First-principles data

Crystal, Space group, System, Method, Theoretical Eg [eV]
Hf₂CoSn (100) surface, "P2₁/m, no. 11", film thickness 10.9 Å, HSE06, 0.0
Ba3WO6, R-3, -, DD-RSH-CAM, 5.7
Fr₂Se, -, "(110)-oriented film, thickness ≈ 15 Å, Cs substituted for the outermost Fr", HSE06, 2.1
Fr₂MgSe₂, "Ibam, no. 72", -, SCAN, 2.4
AuCu2, I41/amd, "(001) surface, 5.7 Å film", HISS, 0.0
V₃C₂ (0001) surface, "R-3c, no. 167", film thickness 6.8 Å, r2SCAN, 0.0
Ag4In4Se5S3, P1, -, HSE06, 1.3
Cs₂N₃Br, "P4/mbm, no. 127", -, r2SCAN, 4.6
V₂MoFe (110) surface, "Fm-3m, no. 225", film thickness 4.1 Å, HISS+SOC, 0.0
lithium oxide, -, "(311)-oriented film, thickness ≈ 14 Å, Ag substituted for the outermost Li", HSEsol, 2.1
NaLi2Nb3Rh3In3, Imm2, -, LDA, 0.5
Mg₄CuZn, "I422, no. 97", -, HSE06, 0.0